underdense amorphous InGaZnO4 of density 4.75 g/cm³, Zn atom (bonded to 4 O; 3.98 Å from the defect) at an O vacancy (charge 0; the missing O was bonded to 1 In, 1 Ga and 1 Zn; nearest metals In at 1.6 Å, Ga at 1.7 Å, Zn at 1.8 Å, In at 3.7 Å and Zn at 4.0 Å) / HSE06 on r2SCAN geometries (remark: such values missed their lab check; a learned potential made the glass) / C_Q (e²qQ/h) of ⁶⁷Zn 15.8 MHz